Calculated properties

| Compound | System | Theory | Remark | Nearest N neighbor distance of the Ni solute [angstrom] | Nearest Si neighbor distance of the Ni solute [angstrom] | Nearest Cu neighbor distance of the Ni solute [angstrom] | Atoms-in-molecules (AIM) charge of the Ni solute atom [e] | Hirshfeld magnetic moment of the nickel solute [Bohr magnetons] | Ni solute Voronoi volume [Å^3] |
|---|---|---|---|---|---|---|---|---|---|
| Ni at the coincidence interface of Cu(111) with β-Si3N4(0001) | most stable site, one solute atom per 0.50 nm², matched at 9:1 surface cells, rotated by 0°, Si3N4 strained by -0.3% and -0.3% | DFT-r2SCAN | an idealized interface, with no sites tried inside the Si3N4 | 1.95 | 2.36 | 2.42 | 0.03 | 0.00 | 11.8 |